* slab model of the orthorhombic Pca21 ZrO<sub>2</sub> (001) surface (free-standing, 4 cation layers), polarization along c, 1 F⁻ adsorbed on the positive surface and 1 O replaced by F on the negative surface per 27 Å² cell: one-shot HSE06 on r2SCAN+rVV10 orbitals and geometries (remark: this method missed its lab check; the k-mesh can miss a band edge) ionization energy from the bulk VBM at the positive polar surface 7.52 eV, ionisation energy from the bulk band edge (polarisation's negative face) 8.65 eV
* a free-standing (110) film of 2 cation layers cut from tetragonal (P42/nmc) Hf0.5Zr0.5O2, indexed on a 3.6 × 3.6 × 5.2 Å cell, Hf and Zr in alternate planes, with 2 H2O taken up on each face per 26 Å² cell: r2SCAN+rVV10 (remark: not checked against measurements; sensitive to the arrangement of H; the k-mesh can miss a band edge) ionisation energy I (mean of top and bottom faces) 5.64 eV, electron affinity χ (two-surface average) 0.81 eV, calculated band gap (counting any surface states) 4.84 eV
* a free-standing (001) film of 3 cation layers cut from θ (C2/m) Al2O3, indexed on a 11.8 × 2.9 × 5.6 Å cell, bare: HSE06 on r2SCAN+rVV10 geometries (remark: this method missed its lab check; the k-mesh can miss a band edge) E<sub>vac</sub> − E<sub>VBM</sub>(bulk) on the side with the higher vacuum level 9.16 eV, bulk-referenced IP of the surface with the lower vacuum energy 8.51 eV
* a free-standing (100) film of 5 cation layers cut from rutile (P42/mnm) TiO2, bare: one-shot HSE06 on r2SCAN+rVV10 orbitals and geometries (remark: this method missed its lab check; the k-mesh can miss a band edge) mean bulk-based ionization potential (IP) of the top and bottom surfaces 8.39 eV
* unsupported 6-cation-layer HfO<sub>2</sub> (001) slab cleaved from the tetragonal P42/nmc phase, indexing cell 3.6 × 3.6 × 5.2 Å, biaxial strain: +1.5%, adsorbates: none: r2SCAN+rVV10 (remark: the same calculation in HSE06 missed its lab check; it may have no barrier to the lower form; only metastable; the k-mesh can miss a band edge) mean bulk-based ionization potential (IP) of the top and bottom surfaces 8.02 eV
* free-standing wz-ZnO(10-10) (bulk space group P6_3mc, thickness of 8 cation layers), before adsorption: r2SCAN+rVV10 (remark: the same calculation in HSE06 missed its lab check; the k-mesh can miss a band edge) mean bulk-based ionization potential (IP) of the top and bottom surfaces 6.26 eV
* unsupported ultrathin film of rutile-phase GeO<sub>2</sub> (P42/mnm) consisting of 4 cation planes parallel to (110), 2×1 cell of area 36 Å², 2 O on each side replaced one-for-one with NH: one-shot HSE06 on r2SCAN+rVV10 orbitals and geometries (remark: not checked against measurements; sensitive to the arrangement of H; the k-mesh can miss a band edge) ionisation energy I (mean of top and bottom faces) 6.66 eV, electron affinity χ (two-surface average) 3.33 eV, calculated band gap (counting any surface states) 3.32 eV
* slab model of the orthorhombic Pca21 ZrO<sub>2</sub> (100) surface (free-standing, 6 cation layers), polar axis c, 1×2 cell, bare, doped with 1 Al for Zr and 1 interstitial H per 51 Å² cell, dopants in the second cation layer: one-shot HSE06 on r2SCAN+rVV10 orbitals and geometries (remark: not checked against measurements; the doped film is only metastable; the k-mesh can miss a band edge) ionisation potential of the dopant-side surface 8.05 eV, IP (far surface) 8.35 eV, EA (surface nearest the dopants) 2.97 eV, electron affinity χ on the far side of the film 3.28 eV, calculated band gap (counting any surface states) 5.07 eV
* M-phase (P21/c) HfO<sub>2</sub> (-111) film with 6 layers of metal ions and vacuum on both sides, bare, doped with 1 Y for Hf and 1 interstitial H per 44 Å² cell, dopants in the outermost cation layer: r2SCAN+rVV10 (remark: not checked against measurements; the k-mesh can miss a band edge) ionisation potential of the dopant-side surface 5.86 eV, IP (far surface) 6.85 eV, EA (surface nearest the dopants) 1.67 eV, electron affinity χ on the far side of the film 2.66 eV, calculated band gap (counting any surface states) 4.18 eV
* free-standing (10-10) film of 3 cation layers cut from hexagonal (P-3m1) La2O3, indices in the a, b, c = 3.9, 3.9, 6.1 Å setting, adsorbate-free: HSE06 on r2SCAN+rVV10 geometries (remark: not checked against measurements; the k-mesh can miss a band edge) ionisation energy I (mean of top and bottom faces) 5.61 eV, electron affinity χ (two-surface average) 1.56 eV, calculated band gap (counting any surface states) 4.04 eV